Simulation summary

At the r²SCAN level, SrTiIrO6 (P312) shows a resultant moment per magnetic site with spin orientations relaxed of 0.00 μB.